Calculated properties

Within r2SCAN on HSE06 geometries, Ge on Si's site next to vanadium (V, which isn't a vacancy) on Si's site in 4H-SiC [P63mc] (4H polytype, charge 0, spin 1/2, on the hexagonal site of Si and the quasi-cubic site of Si, about Cs symmetry, nucleus: Si with 4 C at 1.86 to 1.89 Å, 3.13 Å from the atom with the most spin, mean of 2 alike) (remark: the isotropic part lacks core polarization) is found to have an isotropic HFCC of ²⁹Si of -29.3 MHz and an anisotropic HF interaction constant b for ²⁹Si (defined by A∥ = a + 2b) of -1.78 MHz.
A defect pair of interstitial vanadium and an Au substitutional in elemental silicon (Si) (charge 0, spin 1, about C3v symmetry, nucleus: Si with 4 Si at 2.32 to 2.42 Å and 1 V at 2.51 Å, 2.51 Å from the atom with the most spin, mean of 3 alike) was studied in DD-PBE0 on HSE06 geometries (remark: the isotropic part lacks core polarization), where its isotropic HFCC of ²⁹Si equals 23.3 MHz and its anisotropic HF interaction constant b for ²⁹Si (defined by A∥ = a + 2b) equals 1.64 MHz.